According to PBEsol, bcc platinum has a DOS near EF (about ±0.2 eV) of 0.971 states/eV per atom, a mean Fermi velocity ⟨vF⟩ of 6.739 10⁵ m/s and an E − E_fcc of 122.3 meV/atom. At the r2SCAN level, orthorhombic TiNbN2 [Pmma] shows a DOS near EF (about ±0.2 eV) of 0.470 states/eV per atom. According to r2SCAN, trigonal ZrMo2SiC4 [P3m1] has a DOS near EF (about ±0.2 eV) of 0.322 states/eV per atom. According to r2SCAN, cubic WMnCrAl [F-43m] has a DOS near EF (about ±0.2 eV) of 0.662 states/eV per atom, a mean Fermi velocity ⟨vF⟩ of 2.279 10⁵ m/s, a spin polarization ratio near the Fermi energy of -97.25 % and a largest local spin magnetic moment μ_spin of 1.547 Bohr magnetons. At the r2SCAN level, rutile-type iridium(IV) oxide (under +2.25% shear between [100] and [001]) shows a DOS near EF (about ±0.2 eV) of 0.480 states/eV per atom, a strain energy Es of 1.951 meV/atom and a τ of 2.619 GPa. At the HSE06 level, cubic titanium trialuminide (+1% equibiaxial strain in (001)) shows a DOS near EF (about ±0.2 eV) of 0.499 states/eV per atom, a mean Fermi velocity ⟨vF⟩ of 5.794 10⁵ m/s, a strain energy Es of 1.952 meV/atom and an average in-plane stress (σxx + σyy)/2 (tensile > 0) of 2.135 GPa. At the SOGGA level, tetragonal LuTi2InC [P4/mmm] (fixed ScTi2InC cell) shows a DOS near EF (about ±0.2 eV) of 0.621 states/eV per atom. At the rev-vdW-DF2 level, trigonal Ti3C2 [P-3m1] (fixed Zr3C2 cell) (remark: doubtful: a control may not isolate what it is meant to, or may not be quite as described) shows a DOS near EF (about ±0.2 eV) of 0.684 states/eV per atom.